Simulation summary

## Hf2TiSnC4 in P3m1
PBEsol results
average electron effective mass: 0.53 mₑ

## rhombohedral ordered CdS₀.₂Se₀.₈ in #160
r2SCAN+D3(BJ)-ATM+SOC results
average electron effective mass: 0.10 mₑ

## monoclinic B₄N₃P in #6
TASK results
average electron effective mass: 0.41 mₑ

## tetragonal CdNaRbS₂ in #119
TPSS results
average electron effective mass: 0.26 mₑ

## Mg2GaSbN4 in Pmn21
PBEsol results
average electron effective mass: 0.17 mₑ

## rhombohedral YAgTe₂ in #160
MS0 results
remark: doubtful
average electron effective mass: 2.54 mₑ

## tetragonal BeCaSe₂ in #122
r²SCAN results
average electron effective mass: 1.22 mₑ

## trigonal ZnLiNaTe₂ in #156
optB86b-vdW results
average electron effective mass: 0.11 mₑ

## monoclinic ZnCdMg₂O₄ in #8
PBEsol+U results
average electron effective mass: 0.25 mₑ

## trigonal ZrGe₂O₆ in #162
PBEsol results
remark: doubtful
average electron effective mass: 0.82 mₑ

## monoclinic V₂CdCaO₇ in #5
LDA results
average electron effective mass: 1.86 mₑ

## tetragonal YBa₂O₃F in #129
r²SCAN results
average electron effective mass: 0.69 mₑ